First-principles data

At the HSE06 level, tetragonal AgIn$_3$As$_2$Se$_2$ (space group P-4m2) shows a calculated band gap of 0.49 eV.

At the RPBE level, the (11-21) hexagonal YRhSn surface (space group P-62m) shows an adsorption energy of CO by RPBE of -1.55 eV.

According to r2SCAN, La2Ge3 (space group P-1) has a density of 6.50 g/cm³, an energy above competing phases of 14 meV/atom, a cohesive energy of 4.76 eV/atom and a states at Fermi level of 0.43 per eV per atom.

At the r2SCAN level, tetragonal RuGa$_3$ (space group P4$_2$/mnm) shows a density of 7.34 g/cm³, an energy above competing phases of -69 meV/atom and a cohesive energy of 4.10 eV/atom.

According to r2SCAN, the (210) surface of ZnHfN2 (space group Pna21) (remark: may be polar) has a surface energy of 1.87 J/m².

According to HSE06, orthorhombic ordered Sr$_{0.75}$Ca$_{0.25}$S (space group Cmmm) has a calculated least direct gap of 3.43 eV and a calculated band gap with spin-orbit coupling of 3.40 eV.

According to RPBE, the (311) cubic ordered Sn$_{0.5}$Ge$_{0.5}$ surface (space group F-43m) has a surface energy of 0.69 J/m².

At the r2SCAN level, orthorhombic MgInAlO$_4$ (space group Cmcm) shows a net magnetic moment of 0.00 μB per atom.